Computed values

MoO₆W (P4/mmm, tetragonal), under biaxial strain of +1.5% in the (001) plane, other dimensions fixed
functional: PET-OMat-S (machine-learned potential)
remark: without LO-TO splitting
top zone-centre optical mode: 850 1/cm

Pb2Zn3S4Se (R3m)
functional: PET-OMAD-S (machine-learned potential)
remark: without LO-TO splitting
top zone-centre optical mode: 322 1/cm

N₈Si₅Zr (I4̄, tetragonal)
functional: PET-MAD-S 1.6 (machine-learned potential)
remark: without LO-TO splitting
top zone-centre optical mode: 990 1/cm

tetragonal BiLaOS₂, uniaxial strain ε = -0.75% along [110]
functional: PET-MAD-S 1.6+D3(BJ) (machine-learned potential)
remark: without LO-TO splitting
top zone-centre optical mode: 500 1/cm